DFT results

When LaZn3As3 [No. 62] is calculated with DFT-r2SCAN, the electron mass parallel to the c-axis is 0.27 m_0, the effective mass of electrons along the crystallographic b axis is 0.29 m_0 and the a-axis electron effective mass is 0.58 m_0.
We ran DFT-r2SCAN on Ni6Cu3Al [No. 11] and found that its partial DOS of Ni 3d states at E_F per eV and Ni atom is 0.97, its partial DOS of Cu 3d states at E_F per eV and Cu atom is 0.27 and its partial DOS of Al 3p states at E_F per eV and Al atom is 0.20.
We ran r²SCAN+rVV10 on C10H6Cl4CuI2N2 [No. 12] and found that its mean atoms-in-molecules (AIM) basin volume for Cu is 10.9 Å³, its mean atoms-in-molecules (AIM) basin volume for C is 9.9 Å³, its mean atoms-in-molecules (AIM) basin volume for N is 11.9 Å³, its mean atoms-in-molecules (AIM) basin volume for H is 6.1 Å³, its mean atoms-in-molecules (AIM) basin volume for I is 44.6 Å³ and its mean atoms-in-molecules (AIM) basin volume for Cl is 28.8 Å³.
We ran r²SCAN+U on Ba2FeTiO6 [No. 156] and found that its volume magnetization μ_0M is 0.059 T and its degree of spin polarisation at the Fermi energy is 100 %.
When V12RhGa3 [No. 47] is calculated with DFT-r2SCAN, the free-carrier plasma frequency is 1.89 eV, the root-mean-square Fermi velocity is 1.29 ×10⁵ m/s, the product of resistivity and mean free path is 19.8 ×10⁻¹⁶ Ω m², the lowest plasma frequency ω_p is 1.82 eV, the ħω_p (max) is 1.95 eV and the ρλ product along the best axis is 19.1 ×10⁻¹⁶ Ω m².
When BaSr2AlO [No. 123] is calculated with r²SCAN+rVV10, the barium 5p occupation number per atom is 5.9, the barycentre of the filled part of the Ba 5p band referenced to the Fermi energy is -13.68 eV, the aluminum 3p occupation number per atom is 3.3, the barycentre of the filled part of the Al 3p band referenced to the Fermi energy is -0.72 eV, the oxygen 2p occupation number per atom is 5.4 and the barycentre of the filled part of the O 2p band referenced to the Fermi energy is -3.94 eV.
We ran DFT-HSE06 on LaBiGeO5 [No. 61] and found that its computed minimum direct band gap is 4.91 eV, its computed band gap in the presence of spin-orbit coupling is 4.49 eV and its computed smallest direct gap including spin–orbit coupling (SOC) is 4.55 eV.
We ran r²SCAN+rVV10 on Y4AsTe2S [No. 10] and found that its G is 47.5 GPa, its E-modulus is 118 GPa, its Poisson's ratio ν is 0.25, its ρ is 5.79 g/cm³, its B is 77.5 GPa and its A_U is 1.1.
When HfCoGa2 [No. 107] is calculated with DFT-r2SCAN, the imaginary part of the dielectric constant due to interband transitions at 3 eV is 20 and the imaginary part of the dielectric constant due to interband transitions at 5 eV is 12.
When Ni12SnSb3 [No. 123] is calculated with DFT-r2SCAN, the imaginary part of the dielectric constant due to interband transitions at 0.5 eV is 21, the imaginary part of the dielectric constant due to interband transitions at 0.75 eV is 24, the imaginary part of the dielectric constant due to interband transitions at 1 eV is 50, the imaginary part of the dielectric constant due to interband transitions at 1.25 eV is 55, the imaginary part of the dielectric constant due to interband transitions at 1.5 eV is 43 and the imaginary part of the dielectric constant due to interband transitions at 2 eV is 18.
We ran DFT-r2SCAN on HoBi2O4Cl [No. 123] and found that its oxygen 2p occupation number per atom is 5.0, its occupied O 2p band centre relative to the VBM is -2.31 eV, its chlorine 3p occupation number per atom is 5.6 and its occupied Cl 3p band centre relative to the VBM is -2.01 eV.
When C9H21Bi [No. 7] is calculated with r²SCAN+rVV10, the C–H nearest-neighbor distance is 1.09 Å and the C–Bi nearest-neighbor distance is 2.30 Å.
When BiCu2InSe4 [I-42m] is calculated with r²SCAN shifted to the HSE06 gap with spin–orbit coupling, the refractive index perpendicular to the c axis at 589 nm is 3.14 and the refractive index n in the crystallographic c direction at λ = 589 nm is 3.79.
When Cs2AgAcI6 [No. 164] is calculated with r²SCAN+rVV10, the Ag–I nearest-neighbor distance is 3.08 Å, the Ac–I nearest-neighbor distance is 3.22 Å and the Cs–I nearest-neighbor distance is 4.16 Å.
We ran r²SCAN+rVV10 on TlAlSe2 [No. 140] and found that its average electron effective mass is 0.29 m_0.
We ran DFT-r2SCAN on Pr3Si2O8Cl [No. 15] and found that its enthalpy of formation is -3.43 eV/atom.